First-principles data

Calculations on NiAl (CsCl structure) Σ3 (111)[1-10] STGB containing Cl substituted for Al (7.04 solutes per nm² of boundary) with LAK + Landauer transport (remark: the same calculation in r2SCAN missed its lab check on pure metals' clean boundaries; the solute changed the boundary's structure; the solute may have parted the grains; may not be converged) yield an additional specific resistance due to the solute of 5.89 fΩ m², a specific resistance of 6.61 fΩ m², a mean reflection coefficient for electrons of 87.7 % and a G/A (Landauer) of 0.1327 ×10¹⁵ S/m².
With PBE0-D3(BJ)/SMD//B3LYP-D4 with 12 explicit outer waters, we obtain for the ligand exchange reaction [Cr(H<sub>2</sub>O)<sub>6</sub>]³⁺ + C<sub>2</sub>H<sub>2</sub>N<sub>3</sub>⁻ → [Cr(C<sub>2</sub>H<sub>3</sub>N<sub>3</sub>)(OH)(H<sub>2</sub>O)<sub>4</sub>]²⁺ + H<sub>2</sub>O in water (ligand, in any protonation state: 1,2,4-triazole) (remark: the same calculation in ωB97M-V/SMD missed its lab check; the method's mean absolute error on like measurements is 2.2 log units) a common logarithm of the equilibrium binding constant at 25 °C of 8.1.
With PBEsol, we obtain for C_i at the Σ3(111)[1-10] STGB in bcc Mo (1 C atom per 0.17 nm² of GB, loaded normal to the GB at 0 K, lateral dimensions fixed, 30-site bicrystal, minimum width 4.5 Å, GB spacing 14 Å, strain relative to the clean bicrystal length, tension positive) (remark: a rearranged structure's, as it has already given way in part) a normal traction at 21% strain of 36.8 GPa, a normal traction at 24% strain of 39.4 GPa and a normal traction at 27% strain of 41.1 GPa.
Calculations on an O atom (bonded to 2 In and 1 Ga; 2.39 Å from the defect) at an O vacancy holding one H (charge -1; as H on metal; the missing O was bonded to 2 Ga and 1 Zn; nearest metals Zn at 1.6 Å, Ga at 1.8 Å, Ga at 1.9 Å, Zn at 3.2 Å and In at 3.3 Å) in non-crystalline InGaZnO<sub>4</sub> with HSE06 on r2SCAN geometries (remark: such values missed their lab check; a learned potential made the glass; it may ionize in a larger cell; metals trap two of the electrons, and in HSE06 such forms are almost never as stable as charge +1) yield a ¹⁷O quadrupole coupling C_Q (eQV_zz/h) of 6.52 MHz.